DFT results

Task: estimate the r²SCAN result for La2PdSn6 (space group Amm2).
Answer: modulus of rigidity (G) 38.6 GPa, Young's modulus E 96.5 GPa, Poisson's ratio 0.25, mass density 7.35 g cm⁻³, bulk modulus B 64.2 GPa and universal anisotropy index (5G_V/GR + KV/KR − 6) 0.12

Q: What does r²SCAN give for Zr6MoZn5 (space group Cmmm)?
A: The modulus of rigidity (G) is 45.1 GPa, the Young's modulus E is 120 GPa, the Poisson's ratio is 0.33, the mass density is 7.27 g cm⁻³, the bulk modulus B is 119 GPa and the universal anisotropy index (5G_V/GR + KV/KR − 6) is 1.1.

Task: estimate the r²SCAN result for AcBiSnO6 (space group P-31c).
Answer: modulus of rigidity (G) 48.5 GPa, Young's modulus E 128 GPa, Poisson's ratio 0.32, mass density 7.65 g cm⁻³, bulk modulus B 117 GPa and universal anisotropy index (5G_V/GR + KV/KR − 6) 0.86

Q: What does r²SCAN give for Y6Ru5Au (space group Immm)?
A: The modulus of rigidity (G) is 48.1 GPa, the Young's modulus E is 127 GPa, the Poisson's ratio is 0.32, the mass density is 8.53 g cm⁻³, the bulk modulus B is 115 GPa and the universal anisotropy index (5G_V/GR + KV/KR − 6) is 0.17.

Q: What does r2SCAN+rVV10 give for CuAuAl2Te4 (space group I-4)?
A: The modulus of rigidity (G) is 23.3 GPa, the Young's modulus E is 61.7 GPa, the Poisson's ratio is 0.33, the mass density is 6.06 g cm⁻³, the bulk modulus B is 58.8 GPa and the universal anisotropy index (5G_V/GR + KV/KR − 6) is 0.72.

Q: What does r²SCAN give for SrHfZn4 (space group P6/mmm)?
A: The modulus of rigidity (G) is 43.9 GPa, the Young's modulus E is 108 GPa, the Poisson's ratio is 0.23, the mass density is 7.14 g cm⁻³, the bulk modulus B is 66.0 GPa and the universal anisotropy index (5G_V/GR + KV/KR − 6) is 0.79.

Q: What does r²SCAN give for Y5ScN6 (space group C2/m)?
A: The modulus of rigidity (G) is 131 GPa, the Young's modulus E is 315 GPa, the Poisson's ratio is 0.20, the mass density is 5.62 g cm⁻³, the bulk modulus B is 174 GPa and the universal anisotropy index (5G_V/GR + KV/KR − 6) is 0.01.

Task: estimate the r2SCAN+U result for Ba3Cr2ZrO9 (space group C2).
Answer: modulus of rigidity (G) 103 GPa, Young's modulus E 253 GPa, Poisson's ratio 0.22, mass density 6.42 g cm⁻³, bulk modulus B 151 GPa and universal anisotropy index (5G_V/GR + KV/KR − 6) 0.10